CuMn₃Cl₈ in C2/m by r2SCAN+U+rVV10 -> electron mass (along a) 1.8 m_e, electron mass (along b) 2.5 m_e
Mg₂TeSe in P4/mmm by DFT-r2SCAN -> electron mass (in the ab plane) 0.28 m_e, electron mass (along c) 0.24 m_e
Pr₄B₄O₁₁F₂ in C2/c by DFT-r2SCAN -> electron mass (at 18° from [101]) 1.7 m_e, electron mass (at 17° from [10−1]) 4.7 m_e, electron mass (along b) 5.5 m_e
Sr3PrRhO6 in R-3c by DFT-r2SCAN -> electron mass (in the ab plane) 4.6 m_e, electron mass (along c) 2.3 m_e